Computed values

Within PBEsol, Re on the Pd site (site 1 of 2) in D022 TaPd3 in I4/mmm (substitution level 1/27) is found to have a substitution energy of 1.52 eV.
Sb on the Si site in ZnSiO3 (zinc metasilicate) in Ibam (substitution level 1/8) was studied in PBEsol, where its substitution energy equals 5.99 eV.
Within PBEsol+D3(BJ), S on the O site (site 5 of 5) in Li4TeO5 in P-1 (substitution level 1/20) (remark: doubtful: it includes the strain energy of another functional's geometry) is found to have a substitution energy of 3.42 eV.
Within PBEsol, Ni substituting for N in PtN2 in Pa-3 (1 in 16) is found to have a substitution energy of 4.13 eV.
Within r2SCAN, Co on the Cr site in magnesium chromium telluride (MgCr2Te4) in I41/amd (substitution level 1/8) (remark: doubtful: it includes the strain energy of another functional's geometry) is found to have a substitution energy of 1.39 eV.
Within PET-OMat-S (machine-learned potential), Pt on the Ni site (next to 10 Cu and 2 Ni) in intermetallic Ni5Cu7 in C2/m (substitution level 1/15) is found to have a substitution energy of -0.36 eV.
Within GAM, As on the Si site in reidite (zirconium(IV) silicate) in I41/a (substitution level 1/4) (remark: doubtful: it includes the strain energy of another functional's geometry) is found to have a substitution energy of 5.84 eV.
Within r2SCAN, Al on the Co site in Ca2CoC2N2 in Ibam (substitution level 1/4) is found to have a substitution energy of 1.83 eV.
Within HSE06, As on the Ge site in strontium gold aluminum germanide (Sr2Au4Al3Ge) in P-4m2 (substitution level 1/4) is found to have a substitution energy of -0.09 eV.
Sc on the Zn site in ordered chalcopyrite zinc tin diphosphide (substitution level 1/10) was studied in MACE-MPA-0+D3(BJ) (machine-learned potential), where its substitution energy equals -0.95 eV.
Within SevenNet-l3i5 (machine-learned potential), Pt on the Mn site in L21 MnCo2Ge (substitution level 1/8) is found to have a substitution energy of 0.92 eV.
Cd on the Nb site in Nb2C (niobium hemicarbide) in P-3m1 (substitution level 1/18) was studied in vdW-DF3-opt1 (remark: doubtful: it includes the strain energy of another functional's geometry), where its substitution energy equals 2.79 eV.
Within PBEsol, B on the Ga site (site 1 of 3) in indium gallium antimonide (InGa6Sb7) in P1 (substitution level 1/12) is found to have a substitution energy of 1.59 eV.
O on the N site (site 1 of 9) in bismuth nitride (BiN9) in P-1 (substitution level 1/36) was studied in PBEsol+D3(BJ) (remark: doubtful: it includes the strain energy of another functional's geometry), where its substitution energy equals -0.36 eV.
Pd on the Ca site in brownmillerite C2A (substitution level 1/8) was studied in PBEsol, where its substitution energy equals 7.35 eV.
Li on the Pb site (site 1 of 2) in lead cadmium selenide (PbCdSe2) in C2/m (substitution level 1/12) was studied in r2SCAN, where its substitution energy equals -0.58 eV.
Within rVV10, Zr on the Nb site (site 3 of 3) in 4Ha-niobium(IV) selenide (substitution level 1/12) is found to have a substitution energy of -0.76 eV.
Within r2SCAN+SOC, Hg on the Au site in intermetallic Au2Cu13 in P-1 (substitution level 1/4) (remark: doubtful: it includes the strain energy of another functional's geometry) is found to have a substitution energy of 0.57 eV.
Within PBEsol, P on the C site in γ-molybdenum monocarbide (substitution level 1/18) is found to have a substitution energy of 0.41 eV.
Sn on the Al site (next to 2 Ag and 10 Al) in intermetallic AgAl7 in Fm-3m (substitution level 1/28) was studied in PBEsol, where its substitution energy equals 0.53 eV.
Ge on the As site in calcium copper arsenide (CaCuAs) in P63/mmc (substitution level 1/8) was studied in PBEsol (remark: doubtful), where its substitution energy equals 0.94 eV.
S on the O site (next to 6 Sr) in ordered Ba0.25Sr0.75O in Pm-3m (substitution level 1/16) was studied in HSE06 (remark: doubtful: it includes the strain energy of another functional's geometry), where its substitution energy equals 1.54 eV.
Within PET-OMat-S (machine-learned potential), Ge on the Al site in intermetallic Fe3Ni4Al in C2/m (substitution level 1/4) is found to have a substitution energy of 0.63 eV.
Al on the Si site (site 1 of 3) in yttrium iridium silicide (Y2Ir3Si5) in C2/c (substitution level 1/20) was studied in r2SCAN, where its substitution energy equals 0.19 eV.
Br on the I site (site 2 of 2) in a sheet of Bi2STeI2 (substitution level 1/12) was studied in vdW-DF-cx (remark: doubtful: it includes the strain energy of another functional's geometry), where its substitution energy equals -0.25 eV.
Within optB88-vdW, Pb on the Zr site in rock-salt zirconium(IV) carbide (substitution level 1/16) (remark: doubtful: it includes the strain energy of another functional's geometry) is found to have a substitution energy of 7.76 eV.
Nb on the Ti site in titanium cobalt silicide (TiCoSi) in P-62m (substitution level 1/9) was studied in r2SCAN, where its substitution energy equals 0.49 eV.
Al on the Be site in BeSnPAs in Cc (substitution level 1/8) was studied in OFR2 (remark: doubtful: it includes the strain energy of another functional's geometry), where its substitution energy equals 0.46 eV.
As substituting for Te (site 1 of 6) in TiMo3S2Te6 in P3m1 (1 in 24) was studied in LDA (remark: doubtful: it includes the strain energy of another functional's geometry), where its substitution energy equals 0.53 eV.
Within r2SCAN+SOC, Bi on the Sn site in GeSi3C3Sn in Pm (substitution level 1/4) is found to have a substitution energy of 1.61 eV.
Within HSE06, Mn substituting for Co in SrCo2C2 in I4/mmm (1 in 10) (remark: doubtful: it includes the strain energy of another functional's geometry) is found to have a substitution energy of 0.69 eV.
Within r2SCAN, As on the Bi site in Bi2OS2 in Ibam (substitution level 1/12) is found to have a substitution energy of 0.45 eV.